Calculations on a surface W atom (bonded to 10 W, and to Ti of the adsorbate; level with the adsorbate-free surface's top heavy atom) beside the adsorbed product of the step TiCl4 → TiCl3* + Cl* on bare W(110) (coverage 0.88 per nm²) with r²SCAN on r²SCAN+rVV10 geometries (remark: the product may have lower forms) yield a ground-state q_Bader(W) of -0.23 e and a W Bader charge (core-hole state, incl. hole charge) of -0.84 e. With r²SCAN, we obtain for a W atom (bonded to 1 F at 2.20 Å and 7 W at 2.60 to 3.28 Å; bonded to the added F; in the electrode's outer plane that the polarization points towards) at F on O's site (2.1 Å into the orthorhombic Hf0.5Zr0.5O2 from the electrode's outer plane that the polarization points towards) in a stack of orthorhombic Hf0.5Zr0.5O2 sandwiched between W(001) electrodes (remark: one small model of the interface) a q_Bader(W) in the ground state of -0.02 e.